r²SCAN+rVV10 gives one CH4 molecule in densified a-SiO2 (at one supercell's bottleneck, ringed by 9 Si and 9 O atoms and centred 2.17 Å from the nearest atom of the empty host, with a closest H–O contact of 2.05 Å) (remark: the glass is a bond-switching model) a site-to-site jump distance across the barrier of 5.6 Å, a maximum displacement of any glass atom between the initial and final states of the hop of 0.8 Å, a migration energy E_m for that individual jump from its shallower side, computed with coarser settings of 0.71 eV and an E_m of that single hop from its lower-energy site (coarser settings) of 2.06 eV.